First-principles data

According to LDA, the (001) surface of W3GeSi5 (C2) (19.9 Å film) (remark: doubtful: it includes the strain energy of another functional's geometry) has an E_surf of 2.24 J/m2.

According to LDA, α-cristobalite SiO2(0 0 1) (P41212) (slab thickness = 8.9 Å) (remark: doubtful: it includes the strain energy of another functional's geometry) has an E_surf of 2.15 J/m2. When SiO2 (amorphous) is measured, the mean surface energy is 0.259 J/m² (296 K, surface in air, HF solution calorimetry).

At the WC level, BeGeAs2(11-20) (R3m) (slab thickness = 5.7 Å) (remark: doubtful: it includes the strain energy of another functional's geometry) shows an E_surf of 0.92 J/m2.

At the SevenNet-l3i5 (machine-learned potential) level, RuNiSi2(0 0 1) (P21) (slab thickness = 4.6 Å) shows an E_surf of 1.60 J/m2.